Simulation summary

MnIr<sub>3</sub> [Pmmn], iridium-193 Mössbauer spectra by r2SCAN => mean isomer shift against Ir metal 0.34 mm/s
CoIr3 [C2/m], 193Ir Mössbauer spectrum by r2SCAN => mean isomer shift against Ir metal 0.40 mm/s
La2Ir7Al12 [P-6], 193Ir Mössbauer spectrum by r2SCAN => mean isomer shift against Ir metal 0.50 mm/s
La<sub>2</sub>Ir<sub>3</sub>CuGe<sub>4</sub> [P-4m2], iridium-193 Mössbauer spectra by r2SCAN => mean isomer shift against Ir metal 0.49 mm/s
VFe4Ir15 [P4/mmm], 193Ir Mössbauer spectrum by r2SCAN => mean isomer shift against Ir metal 0.46 mm/s
CeIrIn [P-62m], iridium-193 Mössbauer spectra by r2SCAN => mean isomer shift against Ir metal 1.33 mm/s
Hf6MnIr5 [Immm], 193Ir Mössbauer spectrum by r2SCAN => mean isomer shift against Ir metal 1.47 mm/s
LaIr<sub>2</sub>SnP [P4/nmm], iridium-193 Mössbauer spectra by r2SCAN => mean isomer shift against Ir metal -0.21 mm/s
TaIrGa [P-62m], iridium-193 Mössbauer spectra by r2SCAN => mean isomer shift against Ir metal 0.49 mm/s
Ir<sub>12</sub>In<sub>2</sub>Si<sub>7</sub> [P-6], iridium-193 Mössbauer spectra by r2SCAN => mean isomer shift against Ir metal -0.54 mm/s
Sc<sub>2</sub>Ir<sub>3</sub>Ga<sub>9</sub> [Cmcm], iridium-193 Mössbauer spectra by r2SCAN => mean isomer shift against Ir metal -0.23 mm/s
Sc2Ir5Ge [Pbam], 193Ir Mössbauer spectrum by r2SCAN => mean isomer shift against Ir metal 0.23 mm/s
Ir<sub>6</sub>Zn<sub>5</sub>Si [Immm], iridium-193 Mössbauer spectra by r2SCAN => mean isomer shift against Ir metal -1.09 mm/s
CaTi<sub>4</sub>Ir<sub>5</sub> [P4/mmm], iridium-193 Mössbauer spectra by r2SCAN => mean isomer shift against Ir metal 1.31 mm/s
NiIr<sub>4</sub> [R-3m], iridium-193 Mössbauer spectra by r2SCAN => mean isomer shift against Ir metal 0.22 mm/s
CaY<sub>3</sub>Ir<sub>8</sub> [R3m], iridium-193 Mössbauer spectra by r2SCAN => mean isomer shift against Ir metal 1.11 mm/s
Sr<sub>2</sub>NiIr<sub>3</sub>Si<sub>4</sub> [P-4m2], iridium-193 Mössbauer spectra by r2SCAN => mean isomer shift against Ir metal 1.16 mm/s
Lu4Ir7Ge6 [Im-3m], 193Ir Mössbauer spectrum by r2SCAN => mean isomer shift against Ir metal -0.25 mm/s
La<sub>2</sub>Ir<sub>4</sub>Ge<sub>3</sub>P [P-4m2], iridium-193 Mössbauer spectra by r2SCAN => mean isomer shift against Ir metal 0.03 mm/s
Ta2Ir3B5 [Imm2], 193Ir Mössbauer spectrum by r2SCAN => mean isomer shift against Ir metal 0.23 mm/s
Td-NbIrTe4 [Pmn21], 193Ir Mössbauer spectrum by r²SCAN+rVV10 => mean isomer shift against Ir metal -0.61 mm/s
LaIr<sub>2</sub>P<sub>2</sub> [P4/nmm], iridium-193 Mössbauer spectra by r2SCAN => mean isomer shift against Ir metal -0.24 mm/s
Ta2FeIr9 [P4/mmm], 193Ir Mössbauer spectrum by r2SCAN => mean isomer shift against Ir metal 0.44 mm/s
K<sub>2</sub>PaIr<sub>3</sub>O<sub>12</sub> [C2], iridium-193 Mössbauer spectra by r2SCAN => mean isomer shift against Ir metal 0.47 mm/s
La2NiIr3Al4 [P-4m2], 193Ir Mössbauer spectrum by r2SCAN => mean isomer shift against Ir metal 1.50 mm/s
Sc5MgIr4 [P4/mmm], 193Ir Mössbauer spectrum by r2SCAN => mean isomer shift against Ir metal 1.22 mm/s
V<sub>2</sub>Ir<sub>3</sub>Al [P4/mmm], iridium-193 Mössbauer spectra by r2SCAN => mean isomer shift against Ir metal 0.86 mm/s
MoIr<sub>5</sub>Ga<sub>4</sub> [P4/mmm], iridium-193 Mössbauer spectra by r2SCAN => mean isomer shift against Ir metal -0.55 mm/s
La<sub>6</sub>NiIr<sub>3</sub> [P2<sub>1</sub>/m], iridium-193 Mössbauer spectra by r2SCAN => mean isomer shift against Ir metal 3.53 mm/s
Ca<sub>2</sub>Ir<sub>2</sub>InGe<sub>3</sub> [Cm], iridium-193 Mössbauer spectra by r2SCAN => mean isomer shift against Ir metal 0.32 mm/s
Ti<sub>7</sub>Rh<sub>4</sub>Ir<sub>2</sub>B<sub>8</sub> [Pm], iridium-193 Mössbauer spectra by r2SCAN => mean isomer shift against Ir metal 0.74 mm/s
FeRu<sub>3</sub>Ir<sub>4</sub> [C2/m], iridium-193 Mössbauer spectra by r2SCAN => mean isomer shift against Ir metal 0.63 mm/s